Computed values

* AlH₃(N(CH₃)₃) on the Al/Ni termination of NiAl(110): rev-vdW-DF2 (remark: this method missed its lab check on binding energies) ΔG_ads (harmonic approximation, 200 °C, 10 Pa) -0.64 eV, ΔG_ads (harmonic approximation, 300 °C, 10 Pa) -0.38 eV, ΔG_ads (harmonic approximation, 400 °C, 10 Pa) -0.12 eV
* Al(EtCp)I2 adsorbed on Al/Ir-terminated IrAl(110): optB88-vdW//rev-vdW-DF2 (remark: the same calculation in rev-vdW-DF2 missed its lab check on binding energies) ΔG_ads (harmonic approximation, 200 °C, 10 Pa) -1.90 eV, ΔG_ads (harmonic approximation, 300 °C, 10 Pa) -1.58 eV, ΔG_ads (harmonic approximation, 400 °C, 10 Pa) -1.26 eV
* HMe-amd adsorbed on Ni(111), HMe-amd: N,N'-dimethylacetamidine: r2SCAN+rVV10//rev-vdW-DF2 (remark: the same calculation in rev-vdW-DF2 missed its lab check on binding energies) ΔG_ads (harmonic approximation, 200 °C, 10 Pa) -0.33 eV, ΔG_ads (harmonic approximation, 300 °C, 10 Pa) -0.01 eV, ΔG_ads (harmonic approximation, 400 °C, 10 Pa) 0.31 eV
* CH₃ adspecies on the Al termination of Al₃Ta(110): optB88-vdW//rev-vdW-DF2 (remark: the same calculation in rev-vdW-DF2 missed its lab check on binding energies) ΔG_ads (harmonic approximation, 200 °C, 10 Pa) -1.00 eV, ΔG_ads (harmonic approximation, 300 °C, 10 Pa) -0.78 eV, ΔG_ads (harmonic approximation, 400 °C, 10 Pa) -0.57 eV
* cyclo-C(CHCH₃)CHCHCHCH adsorbed on the Al/Co-terminated CoAl(110) surface: optB88-vdW//rev-vdW-DF2 (remark: the same calculation in rev-vdW-DF2 missed its lab check on binding energies) ΔG_ads (harmonic approximation, 200 °C, 10 Pa) -0.81 eV, ΔG_ads (harmonic approximation, 300 °C, 10 Pa) -0.52 eV, ΔG_ads (harmonic approximation, 400 °C, 10 Pa) -0.23 eV
* SiClI₃ adsorbed on C49 TiSi₂(021) with Si termination (a < c < b setting): r2SCAN+rVV10//rev-vdW-DF2 (remark: the same calculation in rev-vdW-DF2 missed its lab check on binding energies; some starts fell apart, so it may be short-lived) ΔG_ads (harmonic approximation, 200 °C, 10 Pa) 0.77 eV, ΔG_ads (harmonic approximation, 300 °C, 10 Pa) 1.04 eV, ΔG_ads (harmonic approximation, 400 °C, 10 Pa) 1.30 eV
* atomic Cl adsorbed on Ni-terminated δ-Ni2Si(100) (axes b < a < c): r2SCAN+rVV10//rev-vdW-DF2 (remark: the same calculation in rev-vdW-DF2 missed its lab check on binding energies) ΔG_ads (harmonic approximation, 200 °C, 10 Pa) -2.68 eV, ΔG_ads (harmonic approximation, 300 °C, 10 Pa) -2.48 eV, ΔG_ads (harmonic approximation, 400 °C, 10 Pa) -2.27 eV
* CH2NH adsorbed on Al-terminated Al3Ti(110): rev-vdW-DF2 (remark: this method missed its lab check on binding energies) ΔG_ads (harmonic approximation, 200 °C, 10 Pa) -0.24 eV, ΔG_ads (harmonic approximation, 300 °C, 10 Pa) 0.03 eV, ΔG_ads (harmonic approximation, 400 °C, 10 Pa) 0.30 eV
* CH3NC(CH3)NCH2 adsorbed on Al-terminated RuAl(100): RPBE//rev-vdW-DF2 (remark: the same calculation in rev-vdW-DF2 missed its lab check on binding energies) ΔG_ads (harmonic approximation, 200 °C, 10 Pa) -0.80 eV, ΔG_ads (harmonic approximation, 300 °C, 10 Pa) -0.49 eV, ΔG_ads (harmonic approximation, 400 °C, 10 Pa) -0.18 eV
* SiCl₃F adspecies on the Si termination of NiSi₂(111): rev-vdW-DF2 (remark: this method missed its lab check on binding energies) ΔG_ads (harmonic approximation, 200 °C, 10 Pa) 0.82 eV, ΔG_ads (harmonic approximation, 300 °C, 10 Pa) 1.06 eV, ΔG_ads (harmonic approximation, 400 °C, 10 Pa) 1.29 eV
* CO adsorbed on Si-terminated MnP-type RhSi(011) (axes b < a < c): rev-vdW-DF2 (remark: this method missed its lab check on binding energies) ΔG_ads (harmonic approximation, 200 °C, 10 Pa) -0.10 eV, ΔG_ads (harmonic approximation, 300 °C, 10 Pa) 0.13 eV, ΔG_ads (harmonic approximation, 400 °C, 10 Pa) 0.37 eV
* CH₃NCH₂ adsorbed on the Mo (321) facet: r2SCAN+rVV10//rev-vdW-DF2 (remark: the same calculation in rev-vdW-DF2 missed its lab check on binding energies) ΔG_ads (harmonic approximation, 200 °C, 10 Pa) -1.65 eV, ΔG_ads (harmonic approximation, 300 °C, 10 Pa) -1.38 eV, ΔG_ads (harmonic approximation, 400 °C, 10 Pa) -1.11 eV
* CH3CHCH2 adsorbed on Ru/Si-terminated CsCl-type RuSi(110): r2SCAN+rVV10//rev-vdW-DF2 (remark: the same calculation in rev-vdW-DF2 missed its lab check on binding energies) ΔG_ads (harmonic approximation, 200 °C, 10 Pa) 0.28 eV, ΔG_ads (harmonic approximation, 300 °C, 10 Pa) 0.54 eV, ΔG_ads (harmonic approximation, 400 °C, 10 Pa) 0.80 eV
* (CH3)3CNH2 adsorbed on N/Ti-terminated TiN(100): rev-vdW-DF2 (remark: this method missed its lab check on binding energies) ΔG_ads (harmonic approximation, 200 °C, 10 Pa) 0.25 eV, ΔG_ads (harmonic approximation, 300 °C, 10 Pa) 0.51 eV, ΔG_ads (harmonic approximation, 400 °C, 10 Pa) 0.76 eV
* SiClF₃ on a NiSi(010) surface terminated by both Ni and Si atoms (indexed with b < a < c): rev-vdW-DF2 (remark: this method missed its lab check on binding energies) ΔG_ads (harmonic approximation, 200 °C, 10 Pa) 0.90 eV, ΔG_ads (harmonic approximation, 300 °C, 10 Pa) 1.13 eV, ΔG_ads (harmonic approximation, 400 °C, 10 Pa) 1.35 eV
* surface-bound HN(CH₃)₂ on (210)-oriented HfSi (silicon termination, axial lengths b < c < a): r2SCAN+rVV10//rev-vdW-DF2 (remark: the same calculation in rev-vdW-DF2 missed its lab check on binding energies) ΔG_ads (harmonic approximation, 200 °C, 10 Pa) -0.36 eV, ΔG_ads (harmonic approximation, 300 °C, 10 Pa) -0.11 eV, ΔG_ads (harmonic approximation, 400 °C, 10 Pa) 0.13 eV